Q: What does r2SCAN+rVV10 give for FrPbCl3 (P4/mbm)?
A: The formation enthalpy is -1.80 eV atom⁻¹.